## WCoPt2 (I4/mmm), spins alternating (101) planes
r²SCAN results
remark: doubtful: it includes the strain energy of another functional's geometry
energy relative to the ferromagnetic start: -61.70 meV per Co atom

## tetragonal CoSnF6 (I4/m), spins alternating (001) planes
GGA-PBEsol results
remark: doubtful: the run may have ended in a false, metastable or unconverged electronic or spin state
energy relative to the ferromagnetic start: -10.89 meV per Co atom

## orthorhombic Sc3HfCo4 (Pmmm), no spin
r²SCAN results
remark: doubtful: it includes the strain energy of another functional's geometry
energy relative to the ferromagnetic start: 171.0 meV per Co atom

## orthorhombic Co6Sn5Al (Cmmm), no spin
DFT-LDA results
remark: doubtful: it includes the strain energy of another functional's geometry
energy relative to the ferromagnetic start: -7.31 meV per Co atom